DFT results

According to r²SCAN ΔSCF on r²SCAN+rVV10 geometries, an N atom (bonded to 3 H, and to Ga of the surface) of intact adsorbed NH3 on bare GaAs(110) (coverage 0.74 per nm²) (remark: its lab check passed, but had no case like this) has an E$_B$(N 1s) (adsorbate-free surface E$_{vac}$ = 0, calibrated to one experimental line) of 405.40 eV. According to r²SCAN ΔSCF on r²SCAN+rVV10 geometries, a surface N atom (bonded to 3 H and Si; donating an H bond to N, donating 2 H bonds to O; level with the adsorbate-free surface's top heavy atom) beside reacted trifluoroacetylacetone (enol) (split into C5H4F3O2 (with no bond to the surface) and H (on N)) on β-Si$_3$N$_4$(0001) slab terminated by 6.0 NH$_2$ and 6.0 NH per square nanometer of surface (surface concentration Γ = 0.67 nm⁻²) (remark: its lab check passed, but had no case like this; other products may be lower) has an E$_B$(N 1s) (adsorbate-free surface E$_{vac}$ = 0, calibrated to one experimental line) of 404.01 eV, a N 1s core-level shift with respect to the substrate line of 3.59 eV, a N 1s initial-state shift vs. the substrate line of 2.54 eV and a final-state component of the N 1s CLS (referenced to the substrate line) of 1.05 eV. According to r²SCAN ΔSCF on r²SCAN+rVV10 geometries, an N atom (in C2H6N; bonded to 2 C, and to Ga of the surface) of reacted SiH(NMe2)3 (split into C4H12N2Si (on Ga and O), H (on Ga) and C2H6N (on Ga)) on beta-Ga$_2$O$_3$ (010) (clean surface) (surface concentration Γ = 0.73 nm⁻²) (remark: its lab check passed, but had no case like this; the surface is metastable, as it has a lower form; other products may be lower) has an E$_B$(N 1s) (adsorbate-free surface E$_{vac}$ = 0, calibrated to one experimental line) of 403.60 eV. At the RPBE ΔSCF on r²SCAN+rVV10 geometries level, a surface N atom (bonded to 5 Ta, and to Mo of the adsorbate; 0.6 Å below the adsorbate-free surface's top heavy atom) beside intact adsorbed MoOCl4 on TaN(100) (cubic, clean, distorted) (surface concentration Γ = 0.65 nm⁻²) (remark: its lab check passed, but had no case like this; the thin slab distorts; the surface is metastable, as it has a lower form; partly dissociated, with a bond stretched by over 18%; the slab is probably too thin, so it may be 0.4 eV off; at best metastable, as a reacted form is lower) shows a N 1s core-level binding energy relative to E$_F$ (calibrated against one experimental peak) of 397.94 eV and a N 1s core-level shift with respect to the substrate line of -0.51 eV. According to HSE06 ΔSCF on r²SCAN+rVV10 geometries, a surface N atom (bonded to 3 Al, and to Si of the adsorbate; level with the adsorbate-free surface's top heavy atom; one of 2 alike) beside reacted Si2H6 (split into H4Si2 (on N) and 2 × H (on Al)) on clean (10$\bar{1}$0)-oriented AlN surface (surface concentration Γ = 1.08 nm⁻²) (remark: its lab check passed, but had no case like this; other products may be lower) has an E$_B$(N 1s) (adsorbate-free surface E$_{vac}$ = 0, calibrated to one experimental line) of 402.19 eV and a N 1s core-level shift with respect to the substrate line of 1.07 eV. According to HSE06 ΔSCF on r²SCAN+rVV10 geometries, an N atom (bonded to N) of intact adsorbed N2O on monoclinic HfO$_2$(001) after fluorination, with 7.6 F atoms/nm² in bridge sites (surface concentration Γ = 0.95 nm⁻²) (remark: its lab check passed, but had no case like this; one of several forms of this termination; the surface is metastable, as it has a lower form; less sure, as electrons probably drifted into a level that the hole pulls down) has an E$_B$(N 1s) (adsorbate-free surface E$_{vac}$ = 0, calibrated to one experimental line) of 408.52 eV. At the r²SCAN ΔSCF on r²SCAN+rVV10 geometries level, a surface N atom (bonded to 3 Ti, and to Zr of the adsorbate; level with the adsorbate-free surface's top heavy atom) beside the adsorbed product of the step N-H* + ZrCl4 → N-ZrCl3* + HCl on NH-terminated TiN(111) (1 ML of NH on the sites of the next N layer) (surface concentration Γ = 1.08 nm⁻²) (remark: its lab check passed, but had no case like this; an idealized termination; the product may have lower forms) shows a N 1s core-level binding energy relative to E$_F$ (calibrated against one experimental peak) of 396.01 eV, a N 1s core-level shift with respect to the substrate line of -1.21 eV, a N 1s initial-state shift vs. the substrate line of -1.22 eV and a final-state component of the N 1s CLS (referenced to the substrate line) of 0.01 eV. According to PBEsol ΔSCF on r²SCAN+rVV10 geometries, an N atom (bonded to 2 C and Ta; one of 3 alike) of intact adsorbed Ta(NMe2)5 on bare, unpassivated ($\bar{1}$11) surface of the monoclinic polymorph of ZrO$_2$ (surface concentration Γ = 0.75 nm⁻²) (remark: its lab check passed, but had no case like this; partly dissociated, with a bond stretched by over 18%) has an E$_B$(N 1s) (adsorbate-free surface E$_{vac}$ = 0, calibrated to one experimental line) of 403.28 eV. According to r²SCAN ΔSCF on r²SCAN+rVV10 geometries, an N atom (bonded to 2 C and Zr; one of 2 alike) of intact adsorbed Zr(NEtMe)4 on bare Si(100) slab with p(2×2) dimer buckling (surface concentration Γ = 0.42 nm⁻²) (remark: its lab check passed, but had no case like this; partly dissociated, with a bond stretched by over 18%) has an E$_B$(N 1s) (adsorbate-free surface E$_{vac}$ = 0, calibrated to one experimental line) of 402.86 eV. According to PBEsol ΔSCF on HSE06 geometries, an added N atom (bonded to 3 C at 1.57 to 1.58 Å; 1.1 Å into the 4H-SiC from the interface at the Si face (0001) of 4H-SiC) at a Si dangling bond (backed by three C) with N in place of the Si (charge 0; 1.1 Å into the 4H-SiC from the interface at the Si face (0001) of 4H-SiC) in a stack of SiO$_2$ on the {0001} faces of 4H-SiC (remark: atoms' shifts narrowly missed their lab check; one small model of the interface) has a binding-energy separation between the N 1s core level and the 4H-SiC VBM (calibrated with one measured line) of 398.28 eV. According to HSE06 ΔSCF on r²SCAN+rVV10 geometries, an N atom (in a molecule with no bond to the surface; bonded to 2 H and Si; accepting an H bond from O, donating an H bond to O) of intact adsorbed SiMe3(NH2) on α-cristobalite SiO$_2$(101) slab with single (Q3) silanols at a coverage of 4.9 nm⁻² (surface concentration Γ = 0.61 nm⁻²) (remark: its lab check passed, but had no case like this) has an E$_B$(N 1s) (adsorbate-free surface E$_{vac}$ = 0, calibrated to one experimental line) of 404.35 eV. At the PBEsol ΔSCF on r²SCAN+rVV10 geometries level, an N atom (in C3CoNO4; bonded to O and Co, and to Ir of the surface) of reacted Co(CO)3(NO) (split into C2CoNO3 (on Ir) and CO (on Ir and O)) on O-covered Ir(111) (0.25 ML, fcc sites, 2×2) (surface concentration Γ = 0.98 nm⁻²) (remark: its lab check passed, but had no case like this; other products may be lower) shows a N 1s core-level binding energy relative to E$_F$ (calibrated against one experimental peak) of 400.23 eV.